Si2BP [I-42d] by DFT (r2SCAN) → ΔE(VB1–VB2) 0.00 eV
PdAu<sub>2</sub> [I4/mmm] by DFT (r2SCAN) → electronic DOS at the Fermi energy 0.37 per eV per atom
La3AuGa3 [C2/m] by DFT (r2SCAN) → smallest gallium–gallium separation d<sub>min</sub> 2.53 Å, minimum gold–gallium bond distance d<sub>min</sub> 2.67 Å, minimum lanthanum–gallium bond distance d<sub>min</sub> 3.22 Å
SrMg<sub>3</sub>Cu<sub>2</sub> [P6/mmm] by DFT (r2SCAN) → second-order elastic constant C<sub>11</sub> 67.5 GPa, second-order elastic constant C<sub>12</sub> 25.3 GPa, second-order elastic constant C<sub>13</sub> 35.3 GPa, second-order elastic constant C<sub>33</sub> 79.6 GPa, second-order elastic constant C<sub>44</sub> 29.0 GPa
Fr<sub>2</sub>TlFeF<sub>6</sub> [Fm-3m] by r2SCAN+U → DOS effective mass m<sub>d</sub>* of the conduction band 43 mₑ, effective density of states in the conduction band at 300 K 7.2e+21 per cm³, splitting between the lowest CB and the next like-spin CB 0.00 eV, effective mass of holes 1.3 mₑ, m*<sub>DOS</sub>,h 2.5 mₑ, 300 K effective density of valence-band states N<sub>V</sub> 1e+20 per cm³
Co<sub>2</sub>MnS<sub>4</sub> [P4<sub>1</sub>22] by DFT (r2SCAN) → minimum cobalt–sulfur bond distance d<sub>min</sub> 2.22 Å, minimum manganese–sulfur bond distance d<sub>min</sub> 2.38 Å
CsTlBeF4 [P21/m] by r2SCAN + spin-orbit coupling → VB spin splitting 0.00 meV, k-linear spin-splitting coefficient of the valence band 0.00 eV Å, conduction-band spin splitting 0.00 meV, spin-splitting coefficient α<sub>CB</sub> 0.00 eV Å
La<sub>2</sub>Au<sub>4</sub>Ga<sub>3</sub>Bi [P-4m2] by DFT (r2SCAN) → hyperbolic bandwidth 0.00 eV, average interband dielectric loss factor ε″ over the 800–2500 nm band 34